Computed values

HSE06 on r²SCAN+rVV10 geometries gives polar orthorhombic HfO2 (space group 29) with a cation-site Sn fraction of 3.12% (fully relaxed at zero stress, one Hf31SnO64 special quasirandom structure, uniform switching path that exchanges the polar and spacer layers) (remark: not checked against measurements; may be too low, as this method's own top may lie elsewhere) a barrier height for polarization switching of 37.7 meV per formula unit.
HSE06 on r²SCAN+rVV10 geometries gives Pca2₁ Hf0.5Zr0.5O2 with 6.25% Sc on cation sites, compensated by vacancies on 1.56% of O sites ((111) film, εxx = εyy = -1%, single SQS cell (Hf15Zr15Sc2O63), lowest unconstrained switching pathway found, 32 f.u. switched) (remark: not checked against measurements) a barrier height for polarization switching of 24.2 meV per formula unit.
r²SCAN+rVV10 gives Pca2₁ Hf0.5Zr0.5O2 with 6.25% Y on cation sites, compensated by vacancies on 1.56% of O sites (+3% biaxially strained (001) film, disorder represented by a single Hf15Zr15Y2O63 SQS, concerted polarization flip via Pbcm as the oxygens pass between cations from one side of their plane to the other) (remark: not checked against measurements) a barrier height for polarization switching of 156.9 meV per formula unit, an E_reversed − E_initial (dopants fixed in place) of 5.3 meV per formula unit and a Ps = ΔP/2 along the c axis of 71.8 μC/cm².
HSE06 on r²SCAN+rVV10 geometries gives polar Pca2₁ HfO2 with cation-site fractions of 12.5% Lu and 12.5% Nb (zero stress, single Hf24Lu4Nb4O64 SQS, homogeneous polarization switching via the tetragonal phase) (remark: not checked against measurements) a barrier height for polarization switching of 52.0 meV per formula unit.
PBEsol gives polar orthorhombic (Pca21) HfO2 ((001) film at +3% biaxial strain, lowest unconstrained path found for polarization reversal in 32 formula units) (remark: not checked against measurements; the path passes a structure below both polar states; its saddle is one of uniform reversal) a barrier height for polarization switching of 8.4 meV per formula unit.
r²SCAN+rVV10 predicts that polar Pca2₁ HfO2 with cation-site fractions of 12.5% Al and 12.5% Nb (zero pressure, single Hf24Al4Nb4O64 SQS realization, uniform (no nucleation or domain walls) switching via Pbcm with through-plane O displacement past the cations) (remark: not checked against measurements) has a barrier height for polarization switching of 156.7 meV per formula unit, an E_reversed − E_initial (dopants fixed in place) of 4.8 meV per formula unit and a Ps = ΔP/2 along the c axis of 83.7 μC/cm².
r2SCAN gives wurtzite-type Al0.75Sc0.25N with gallium substituted on 25% of the cation sites (no applied stress, one quasirandom Al24Sc12Ga12N48 supercell, single-domain homogeneous reversal by way of the h-BN-type structure) (remark: not checked against measurements) a barrier height for polarization switching of 197.4 meV per formula unit and an E_reversed − E_initial (dopants fixed in place) of 3.6 meV per formula unit.
PBEsol gives Pca2₁ HfO2 with 6.25% Al on cation sites, compensated by vacancies on 1.56% of O sites (-1% biaxially strained (111) film, disorder represented by a single Hf30Al2O63 SQS, concerted polarization flip via Pbcm as the oxygens pass between cations from one side of their plane to the other) (remark: not checked against measurements) a barrier height for polarization switching of 145.8 meV per formula unit, an E_reversed − E_initial (dopants fixed in place) of 8.6 meV per formula unit and a Ps = ΔP/2 along the c axis of 70.9 μC/cm².